HSE06 on r2SCAN geometries predicts that an In atom (neighbours O at 2.10, 2.20, 2.25, 2.27 and 2.42 Å; H at 1.80 Å; nearest metal In at 3.02 Å; 1.8 Å from the defect) at interstitial H (charge -1; as H on metal; nearest metals In at 1.8 Å, In at 1.9 Å, Zn at 2.9 Å, In at 3.0 Å and In at 3.2 Å) in amorphous In-Zn-O with In:Zn = 2:1 (remark: such values missed their lab check, which had only other elements; a learned potential made the glass; usually not the lowest form at this charge) has a ¹¹⁵In quadrupolar coupling constant C_Q of -301 MHz and an electric field gradient asymmetry parameter of 0.28.
r²SCAN gives an In atom (bonded to 5 O; to 6 O without the defect; 2.38 Å from the defect) at an O vacancy (charge +2; the missing O was bonded to 3 In; nearest metals In at 2.3 Å, In at 2.4 Å, In at 2.4 Å, In at 3.2 Å and In at 3.5 Å) in amorphous In-Zn oxide (In:Zn = 5:1) (remark: such values missed their lab check, which had only other elements; a learned potential made the glass) a ¹¹⁵In quadrupolar coupling constant C_Q of 220 MHz and an electric field gradient asymmetry parameter of 0.85.
LAK on r2SCAN geometries gives an In atom (neighbours O at 2.07, 2.08, 2.11, 2.12 and 2.26 Å; nearest metal Ga at 3.02 Å; 2.19 Å from the defect) at an O vacancy (charge +2; the missing O was bonded to 2 In and 1 Ga; nearest metals Ga at 2.1 Å, In at 2.2 Å, In at 2.4 Å, Ga at 2.9 Å and Ga at 3.4 Å) in amorphous In-Ga-O with In:Ga = 1:2 (remark: such values missed their lab check, which had only other elements; a learned potential made the glass) a ¹¹⁵In quadrupolar coupling constant C_Q of -222 MHz and an electric field gradient asymmetry parameter of 0.46.
r2SCAN with semicore states gives an In atom (bonded to 6 O at 2.13 to 2.38 Å) in amorphous In2O3 (a-In2O3) (pristine, quenched model 5) (remark: such values missed their lab check, which had only other elements; a learned potential made the glass) a ¹¹⁵In quadrupolar coupling constant C_Q of 187 MHz.
r²SCAN predicts that an In atom (bonded to 6 O; to 5 O without the defect; 3.94 Å from the defect) at interstitial H (charge -1; as a hydroxyl; nearest metals In at 2.6 Å, In at 2.7 Å, In at 3.2 Å, In at 3.2 Å and In at 3.4 Å) in amorphous In-Zn oxide (In:Zn = 1:1) (remark: such values missed their lab check, which had only other elements; a learned potential made the glass; it may ionize in a larger cell; metals trap two of the electrons, and in HSE06 such forms are almost never as stable as charge +1) has a ¹¹⁵In quadrupolar coupling constant C_Q of 118 MHz and an electric field gradient asymmetry parameter of 0.25.
LAK on r2SCAN geometries predicts that an In atom (bonded to 6 O at 2.14 to 2.40 Å) in amorphous In-Ga-O with In:Ga = 3:1 (pristine, quenched model 5) (remark: such values missed their lab check, which had only other elements; a learned potential made the glass) has a ¹¹⁵In quadrupolar coupling constant C_Q of 74 MHz.
r²SCAN gives an In atom (bonded to 5 O and 1 H; to 6 O without the defect; 2.31 Å from the defect) at an O vacancy holding one H (charge +1; as H on metal; the missing O was bonded to 2 In and 2 Ga; nearest metals Ga at 1.9 Å, In at 2.3 Å, Ga at 2.5 Å, In at 2.8 Å and Ga at 3.6 Å) in amorphous InGaZnO_x (In/Ga/Zn molar ratio 2/3/1) (remark: such values missed their lab check, which had only other elements; a learned potential made the glass; the sign means little, as η is near 1) a ¹¹⁵In quadrupolar coupling constant C_Q of 167 MHz and an electric field gradient asymmetry parameter of 0.95.
r2SCAN with semicore states gives an In atom (bonded to 6 O at 2.13 to 2.52 Å) in amorphous In-Ga-Zn oxide (In:Ga:Zn = 3:2:1) (defect-free, quenched sample 5) (remark: such values missed their lab check, which had only other elements; a learned potential made the glass) a ¹¹⁵In quadrupolar coupling constant C_Q of -86 MHz.
HSE06 on r2SCAN geometries gives an In atom (bonded to 5 O; 3.67 Å from the defect) at an O vacancy with one H 2.2 Å away (charge -1; as H on metal; the missing O was bonded to 2 In and 1 Zn; the metals nearest to the vacant site are In at 1.6 Å, Zn at 1.7 Å, In at 2.4 Å, Ga at 3.3 Å and In at 3.5 Å) in amorphous InGaZnO_x (In/Ga/Zn molar ratio 3/1/1) (remark: such values missed their lab check, which had only other elements; a learned potential made the glass; it may ionize in a larger cell; metals trap two of the electrons, and in HSE06 such forms are almost never as stable as charge +1) a ¹¹⁵In quadrupolar coupling constant C_Q of 325 MHz.
r²SCAN predicts that an In atom (bonded to 5 O; 2.55 Å from the defect) (the higher in coupling of 2 such) at interstitial H (charge +1; as a hydroxyl; nearest metals In at 2.5 Å, In at 2.6 Å, In at 2.6 Å, In at 2.7 Å and In at 3.2 Å) in amorphous InGaZnO_x (In/Ga/Zn molar ratio 10/1/1) (remark: such values missed their lab check, which had only other elements; a learned potential made the glass; the sign means little, as η is near 1) has a ¹¹⁵In quadrupolar coupling constant C_Q of 141 MHz and an electric field gradient asymmetry parameter of 0.97.
r2SCAN with semicore states predicts that an In atom (bonded to 5 O at 2.10 to 2.20 Å) in amorphous phase of InGaZnO4 (3 K/ps quench) (pristine, quenched model 6) (remark: such values missed their lab check, which had only other elements; a learned potential made the glass) has a ¹¹⁵In quadrupolar coupling constant C_Q of 192 MHz.
r²SCAN gives an In atom (with a share of the trapped electrons; neighbours O at 2.10, 2.21, 2.23 and 2.56 Å; nearest metal Zn at 2.57 Å; 2.73 Å from the defect) at interstitial H (charge -1; as a hydroxyl; nearest metals Zn at 2.4 Å, Zn at 2.4 Å, Zn at 2.4 Å, Ga at 2.6 Å and In at 2.7 Å) in amorphous InGaZnO_x (In/Ga/Zn molar ratio 1/3/2) (remark: such values missed their lab check, which had only other elements; a learned potential made the glass; metals trap two of the electrons, and in HSE06 such forms are almost never as stable as charge +1; includes a lasting rearrangement of the glass) a ¹¹⁵In quadrupolar coupling constant C_Q of -424 MHz and an electric field gradient asymmetry parameter of 0.18.
LAK on r2SCAN geometries gives an In atom (bonded to 6 O; 2.48 Å from the defect) at an O vacancy (charge +2; the missing O was bonded to 2 In and 1 Ga; nearest metals Ga at 2.0 Å, In at 2.3 Å, In at 2.5 Å, Ga at 2.7 Å and In at 3.0 Å) in amorphous In-Ga oxide (In:Ga = 2:1) (remark: such values missed their lab check, which had only other elements; a learned potential made the glass) a ¹¹⁵In quadrupolar coupling constant C_Q of -231 MHz.
r²SCAN predicts that an In atom (neighbours O at 2.07, 2.17, 2.27, 2.32 and 2.46 Å; H at 1.75 Å; nearest metal Ga at 2.98 Å; 1.75 Å from the defect) at interstitial H (charge -1; as H on metal; nearest metals In at 1.7 Å, Ga at 2.6 Å, In at 2.7 Å, Ga at 2.8 Å and Zn at 2.8 Å) in amorphous InGaZnO_x (In/Ga/Zn molar ratio 1/4/1) (remark: such values missed their lab check, which had only other elements; a learned potential made the glass; usually not the lowest form at this charge) has a ¹¹⁵In quadrupolar coupling constant C_Q of -281 MHz and an electric field gradient asymmetry parameter of 0.87.
r²SCAN gives an In atom (bonded to 6 O; 2.91 Å from the defect) at an O vacancy holding one H (charge +1; as H on metal; the missing O was bonded to 1 In and 2 Ga; nearest metals Ga at 1.6 Å, Ga at 2.8 Å, In at 2.8 Å, In at 2.9 Å and Zn at 3.2 Å) in amorphous In-Ga-Zn oxide (In:Ga:Zn = 1:2:1) (remark: such values missed their lab check, which had only other elements; a learned potential made the glass) a ¹¹⁵In quadrupolar coupling constant C_Q of 221 MHz and an electric field gradient asymmetry parameter of 0.61.
LAK on r2SCAN geometries predicts that an In atom (bonded to 5 O; to 6 O without the defect; 2.29 Å from the defect) at an O vacancy (charge +2; the missing O was bonded to 3 In and 2 Zn; nearest metals In at 2.3 Å, Zn at 2.5 Å, In at 2.5 Å, Zn at 2.5 Å and In at 2.6 Å) in amorphous InGaZnO_x (In/Ga/Zn molar ratio 4/1/1) (remark: such values missed their lab check, which had only other elements; a learned potential made the glass; includes a lasting rearrangement of the glass) has a ¹¹⁵In quadrupolar coupling constant C_Q of 185 MHz.